First-principles data

amorphous SiO₂ surface with 4.1 OH groups per nm², band of the Si-O stretch of O bonded to Ru and Si (mixed with the Si-O stretch of OH bonded to Si; the lower in wavenumber of 2 such; one mode per cell) at the reacting site after the step O-H* + O-Ru(C5H5)* → (O)2Ru* + CpH (earlier: RuCp2 binds at O-H and loses Cp as CpH), 1.5 nm² supercell by rev-vdW-DF2 (remark: not checked against measurements; one small patch, and a learned potential made the glass; the product may have lower forms) => infrared intensity per cell for polarization perpendicular to the surface 29 km/mol
hydroxylated α-Al₂O₃(0001) slab bearing 15.3 bridging OH per square nanometer of surface, band of the bend of OH bonded to two Al (the 2nd highest in wavenumber of 3 such; 5 modes per cell) at the reacting site after the step O-H* + (O)2MoF4* → (O)3MoF3* + HF (earlier: MoF6 binds at O-H and loses F as HF, then the grafted group loses F as HF to another O-H), 1.4 nm² supercell by r2SCAN+rVV10 (remark: not checked against measurements; the product may have lower forms) => infrared intensity per cell for polarization perpendicular to the surface 94 km/mol
bare Ir(111), band of the antisymmetric Ti-N stretch of N bonded to two C, Ir and Ti (mixed with the skeletal bend at N bonded to two C, Ir and Ti; one mode per cell) at the reacting site after the step Ti(NMe2)4 → Ti(NMe2)3* + NMe2*, 1.0 nm² cell by rev-vdW-DF2 (remark: not checked against measurements; the product may have lower forms) => infrared intensity per cell for polarization perpendicular to the surface 0.1 km/mol
bare ruthenium (0001) substrate, band of the umbrella of CH3 bonded to three Ru (one mode per cell) at the reacting site after the step GaMe3 → GaMe2* + Me*, 1.0 nm² supercell by rev-vdW-DF2 (remark: not checked against measurements; the product may have lower forms) => infrared intensity per cell for polarization perpendicular to the surface 11 km/mol
otherwise H-covered Si(001)-2×1, band of the antisymmetric B-H stretch of BH2 bonded to two Si (one mode per cell) at the reacting site after the step BH3(g) → BH2* + H* (at neighbouring atoms of two dimers in one row (bare Si and bare Si)), 2.4 nm² cell by r2SCAN+rVV10 (remark: not checked against measurements; the product may have lower forms) => infrared intensity per cell for polarization perpendicular to the surface 7.3 km/mol
bare GaN(10-10), band of the antisymmetric C-H stretch of CH3 bonded to Si (the highest in wavenumber of 3 such; 2 modes per cell) at the reacting site after the step SiMe3(NMe2) → SiMe3* + NMe2*, 1.0 nm² cell by GGA-PBEsol (remark: not checked against measurements; the product may have lower forms) => infrared intensity per cell for polarization perpendicular to the surface 0.0 km/mol
amorphous InGaZnO₄ surface with 6.9 OH groups per nm², band of the bend of OH bonded to two Zn (the lower in wavenumber of 2 such; one mode per cell) at the reacting site after the step O-H* + MoO2Cl2 → O-MoO2Cl* + HCl, 1.2 nm² supercell by r2SCAN+rVV10 (remark: not checked against measurements; one small patch, and a learned potential made the glass; the product may have lower forms) => infrared intensity per cell for polarization perpendicular to the surface 0.4 km/mol
bare molybdenum (110) substrate, band of the bend of CH bonded to two C and Mo (mixed with the bend of CH bonded to two C and two Mo; the 2nd highest in wavenumber of 6 such; one mode per cell) at the reacting site after the step aniline → NHPh* + H* (aniline dissociates at a bond to H), 1.1 nm² supercell by r2SCAN+rVV10 (remark: not checked against measurements; the product may have lower forms) => infrared intensity per cell for polarization perpendicular to the surface 0.1 km/mol
aminated monoclinic HfO₂(001) bearing 3.8 μ-NH₂ and 3.8 μ-OH per nm², band of the bend of OH bonded to two Hf (the lower in wavenumber of 2 such; 3 modes per cell) at the reacting site before the step N-H* + MoO2Cl2 → N-MoO2Cl* + HCl, 1.1 nm² supercell by r2SCAN+rVV10 (remark: not checked against measurements) => infrared intensity per cell for polarization perpendicular to the surface 45 km/mol
β-Si₃N₄(0001) with 6.0 NH₂/nm² and 6.0 NH/nm², band of the N-C stretch of CH3 bonded to N (mixed with the C-C stretch of CH3 bonded to C; the lower in wavenumber of 2 such; one mode per cell) at the reacting site before the step N-Hf(NH2)(NEtMe)2* + NH3 → N-Hf(NH2)2(NEtMe)* + HNEtMe (earlier: Hf(NEtMe)4 binds at N-H and loses NEtMe as HNEtMe, then NH3 replaces the grafted group's NEtMe with NH2, releasing HNEtMe), 1.5 nm² supercell by GGA-PBEsol (remark: not checked against measurements) => infrared intensity per cell for polarization perpendicular to the surface 12 km/mol
clean Si₀.₅Ge₀.₅(001)(2×1), band of the bend of SiH bonded to two Ge and Si (2 modes per cell) at the reacting site after the step GeH4(g) → GeH3* + H* (at the two atoms of one dimer (bare Si and bare Si)), 2.5 nm² supercell by rev-vdW-DF2 (remark: not checked against measurements; the product may have lower forms) => infrared intensity per cell for polarization perpendicular to the surface 0.4 km/mol
hydroxylated hexagonal La₂O₃(0001) with 10.0 × 10¹⁴ OH per cm², band of the O-H stretch of OH bonded to three La (one mode per cell) at the reacting site after the step O-H* + O-HfCl3* → (O)2HfCl2* + HCl (earlier: HfCl4 binds at O-H and loses Cl as HCl), 1.2 nm² supercell by GGA-PBEsol (remark: not checked against measurements; one of several forms of this termination; the product may have lower forms; rough, from few k-points) => integrated IR absorption intensity per cell, summed over both in-plane polarisations 0.5 km/mol
pristine InAs(110), band of the As-Si stretch of Si bonded to As and three C (one mode per cell) at the reacting site after the step SiMe3(NMe2) → SiMe3* + NMe2*, 1.6 nm² supercell by GGA-PBEsol (remark: not checked against measurements; the product may have lower forms) => infrared intensity per cell for polarization perpendicular to the surface 5.4 km/mol
pristine AlN(10-10), band of the antisymmetric C-H stretch of CH3 bonded to N (the highest in wavenumber of 3 such; one mode per cell) at the reacting site after the step Hf(NMe2)4 → Hf(NMe2)3* + NMe2*, 0.9 nm² supercell by rev-vdW-DF2 (remark: not checked against measurements; the product may have lower forms) => infrared intensity per cell for polarization perpendicular to the surface 0.0 km/mol
bare TiN(100), band of the Mo-O stretch of O bonded to Mo and Ti (mixed with the Ti-O stretch of O bonded to Mo and Ti; the lower in wavenumber of 2 such; one mode per cell) at the reacting site after the step MoO2Cl2 → MoO2Cl* + Cl*, 1.2 nm² cell by GGA-PBEsol (remark: not checked against measurements; the product may have lower forms) => infrared intensity per cell for polarization perpendicular to the surface 9.4 km/mol